Computed values

Co substituting for Cu at the Σ5 (310)[001] symmetric tilt grain boundary in θ-CuAl2, solute concentration per unit boundary area: 1.1 nm⁻²
functional: r2SCAN
remark: may include another fault beside the boundary
minimum Co-Al internuclear distance: 2.30 Å
minimum Co-Cu internuclear distance: 2.38 Å
Bader-analysis charge state of the cobalt solute (negative = electrons gained): -3.66 e
normal expansion relative to the clean grain boundary: -0.02 Å